Calculations on Ac₂CoSnO₆ (space group C2/m, monoclinic) with HSE06 (remark: not the ground state) yield a calculated largest gap near EF of 3.902 eV, a calculated E_gap (HOMO-LUMO) of 3.902 eV and a maximum site-projected spin moment of 2.695 Bohr magnetons.
Calculations on ordered In₀.₂₅Ga₀.₇₅S (space group Cm, monoclinic) with MACE-MPA-0+D3(BJ) (machine-learned potential) yield a ΔHf of -0.68 eV/atom.